Computed values

Within DFT (r2SCAN), a Zn atom (bonded to 4 O; 3.78 Å from the defect) at an O vacancy (charge 0; the missing O was bonded to 3 Ga; nearest metals Ga at 1.5 Å, Ga at 1.9 Å, Ga at 2.2 Å, Ga at 3.1 Å and Zn at 3.4 Å) in amorphous Ga-Zn-O with Ga:Zn = 2:1 (remark: such values missed their lab check; a learned potential made the glass; includes a lasting rearrangement of the glass) is found to have a ⁶⁷Zn quadrupolar coupling constant C_Q of 28.7 MHz and a quadrupolar asymmetry parameter η_Q of 0.74. a free-standing HfO2 slab (parent phase: monoclinic P21/c, orientation: (-111), cation layers: 3) (4 H2O adsorbed on each surface per 44 Å² cell) was studied in r2SCAN+rVV10 (remark: not checked against measurements; some molecules are loosely bound and turn easily; sensitive to the arrangement of H), where its absolute value of the vacuum-level discontinuity across the film equals 0.00 eV. Within HSE06 on r2SCAN geometries, an In atom (bonded to 4 O and 1 H; to 5 O without the defect; 1.93 Å from the defect) at an O vacancy holding one H (charge +1; as H on metal; the missing O was bonded to 1 In and 2 Zn; nearest metals Zn at 1.9 Å, In at 1.9 Å, Zn at 2.4 Å, In at 3.4 Å and In at 3.5 Å) in amorphous In-Zn-O with In:Zn = 2:1 (remark: such values missed their lab check, which had only other elements; a learned potential made the glass) is found to have a C_Q (e²qQ/h) of ¹¹⁵In of -296 MHz. Al on Zr's site next to Ta on Hf's site in HfZrO4 [Pc] (polar orthorhombic phase, Hf and Zr in alternate (001) planes, charge -1, spin 1/2, about C1 symmetry, nucleus: Ta with 7 O at 2.01 to 2.29 Å, part of the defect and with the most spin) was studied in DD-PBE0 on HSE06 geometries, where its N↑ − N↓ in the atom's Voronoi cell equals 0.670 electrons. Within r2SCAN+rVV10, the reaction O-SiCl3* + H2 → O-SiHCl2* + HCl (co-reactant's ligand exchange; following O-H* + SiCl4 → O-SiCl3* + HCl; the grafted Si is bonded to one O of the surface) on α-cristobalite SiO2(101) with 4.9 single silanols per nm² (1.63 nm² cell) is found to have a post-reaction bond distance R(Si-H) of the newly formed bond of 1.47 Å. Within hybrid DFT (HSE06), a Ta_Zr-Ge_Zr pair in monoclinic zirconia (charge 0, spin 1/2, about C1 symmetry, nucleus: Ta with 7 O at 1.96 to 2.25 Å, part of the defect, 3.89 Å from the atom with the most spin) (remark: transition-metal guests' couplings missed their lab check; this charge is never the stable one; the isotropic part lacks core polarization; in a test radical the isotropic part was over 25% off the all-electron value) is found to have an A_dip(¹⁸¹Ta) (A∥ = A_iso + 2A_dip) of 0.73 MHz. The point defect Fe_Al in alpha-alumina [R-3c] (charge state +1, 2 unpaired electrons, free-carrier scattering neglected, directionally averaged) was studied in r2SCAN + T-matrix and Boltzmann transport (remark: this method missed its lab check on dopants that give free carriers; the defect's scattering is probably a little low; leaves out scattering by the defect's spin or reorientation; the change in the bonds probably reaches beyond the atoms calculated), where its defect concentration at which κ_latt(300 K) is 10% below its defect-free value equals 9.7e+19 cm⁻³. Within r2SCAN+rVV10, a shorted capacitor of polar (Pca21) Hf0.5Zr0.5O2 (001) between W(110) electrodes (8 cation planes thick, ordered alloy, bcc W strained to fit the film, abrupt single-domain model, polarization counted from cubic fluorite, with Mo in place of all the outermost cations and 1 O added for each outermost cation at its top interface, polarized toward the top interface, planes counted from the interface that the polarization points away from) (remark: not checked against measurements) is found to have a layer-averaged cation Bader charge (cation layer 1) of 2.45 e, a layer-averaged cation Bader charge (cation layer 2) of 2.67 e, a layer-averaged cation Bader charge (cation layer 3) of 2.67 e, a layer-averaged cation Bader charge (cation layer 4) of 2.67 e, a layer-averaged cation Bader charge (cation layer 5) of 2.67 e and a layer-averaged cation Bader charge (cation layer 6) of 2.67 e. gaseous Te(OH)(OtBu) (name: (tert-butoxo)(hydroxo)tellurium) was studied in ωB97M-V without VV10//ωB97X-D3(BJ), where its μ equals 0.65 D. Within RPBE//rev-vdW-DF2, the reaction Co(EtCp)2* → Co(cyclo[C(CHCH3)CHCHCHCH])(EtCp)* + H* on Co/Si-terminated CoSi2(110) (remark: the top lies below the separated reactants or products) is found to have an activation barrier relative to the adsorbed reactant of 1.11 eV and a TS energy vs. gas-phase reactant of 0.65 eV. Within HSE06 on r2SCAN geometries, an O atom (bonded to 3 In and 1 Ga; 2.98 Å from the defect) at an O vacancy holding one H (charge -1; as H on metal; the missing O was bonded to 3 In and 1 Zn; nearest metals In at 1.8 Å, In at 2.2 Å, Zn at 2.2 Å, In at 2.3 Å and Zn at 3.7 Å) in a-InGaZnO (In:Ga:Zn = 2:1:2) (remark: such values missed their lab check; a learned potential made the glass; it may ionize in a larger cell; metals trap two of the electrons, and in HSE06 such forms are almost never as stable as charge +1) is found to have a ¹⁷O NMR quadrupolar coupling parameter C_Q of -4.36 MHz. C on O's site with added H near the interface of amorphous Al2O3 on bixbyite In2O3(001) (0.4 Å into the amorphous Al2O3 from interface 1) was studied in DFT (r2SCAN) (remark: one site in one model; a metastable level in HSE06; the passivant doesn't stay bonded at the defect; includes a wider rearrangement of the stack; an unsure charge correction; its depth differs with its charge; the same calculation in HSE06 missed its lab check), where its charge-transition level (+6/+5) above the valence band edge of bixbyite In2O3 equals 0.01 eV. Randomly placed W atoms on Rh sites in Rh [Fm-3m] (12.0 per 100 lattice sites, atoms at rest, averaged over directions) was studied in PBEsol + Kubo-Greenwood, where its residual resistivity ρ_0 equals 29.0 μΩ·cm and its residual electrical resistivity normalized by defect concentration equals 2.4 μΩ cm per % of sites. Within r2SCAN+rVV10, Si2H6 adsorbed on fluorinated rutile TiO2(110), with 5.2 terminal F and 5.2 bridging F per nm² (coverage 0.87 per nm², intact) (remark: the surface is metastable, as it has a lower form; at best metastable, as a reacted form is lower in r2SCAN+rVV10) is found to have a change in vacuum level on adsorption of 0.03 eV. Within DFT (r2SCAN), CdTe [F-43m] (in biaxial tension in (111), equal strains in the plane, free along its normal) is found to have a through-thickness strain at 0.8% equibiaxial strain of -0.7 %, a through-thickness strain at 2% equibiaxial strain of -1.6 %, a through-thickness strain at 4% equibiaxial strain of -3.1 %, a through-thickness strain at 6% equibiaxial strain of -4.5 %, a through-thickness strain at 8% equibiaxial strain of -5.7 % and a through-thickness strain at 10% equibiaxial strain of -6.9 %. Within RPBE on r2SCAN geometries, an extra Re atom in amorphous TiSi (relaxed from the largest voids, mean over sites) (remark: not checked against measurements; a learned potential made the glass) is found to have a solution energy relative to bulk Re of 0.06 eV.